Simulation summary

According to DFT (r2SCAN), trigonal ordered Hf0.75Zr0.25Sb0.5P0.5 (P3m1) has an interband ε2 (0.5 eV) of 56, an interband ε2 (0.75 eV) of 42, an interband ε2 (1 eV) of 33, an interband ε2 (1.25 eV) of 28, an interband ε2 (1.5 eV) of 24 and an interband ε2 (2 eV) of 13.
At the DFT (r2SCAN) level, orthorhombic CoV5 (Cmmm) shows an interband ε2 (3 eV) of 24 and an interband ε2 (5 eV) of 9.0.
According to DFT (r2SCAN), hexagonal Zn3RhNi2Zr3 (P-62m) has an interband ε2 (3 eV) of 17 and an interband ε2 (5 eV) of 7.3.
At the DFT (r2SCAN) level, tetragonal CuYSbO (P4/nmm) shows an interband ε2 (3 eV) of 4.0 and an interband ε2 (5 eV) of 6.7.
According to DFT (r2SCAN), orthorhombic Co4Fe3Ti (Pmmm) has an interband ε2 (0.5 eV) of 43, an interband ε2 (0.75 eV) of 27, an interband ε2 (1 eV) of 30, an interband ε2 (1.25 eV) of 30, an interband ε2 (1.5 eV) of 35 and an interband ε2 (2 eV) of 27.
According to DFT (r2SCAN), Rh3PtZn4 (P4/mmm) has an interband ε2 (3 eV) of 11 and an interband ε2 (5 eV) of 5.3.
At the DFT (r2SCAN) level, tetragonal In5RhLu (P4/mmm) shows an interband ε2 (3 eV) of 14 and an interband ε2 (5 eV) of 6.3.
According to DFT (r2SCAN), orthorhombic Al3AgLa (Cmcm) has an interband ε2 (0.5 eV) of 47, an interband ε2 (0.75 eV) of 34, an interband ε2 (1 eV) of 34, an interband ε2 (1.25 eV) of 28, an interband ε2 (1.5 eV) of 26 and an interband ε2 (2 eV) of 23.